Ag1 Mg4 Pd1 Rh2 in R-3m by r2SCAN => bulk modulus 108 GPa
TlDyP2Se6 in P21 by r2SCAN+rVV10 => bulk modulus 30 GPa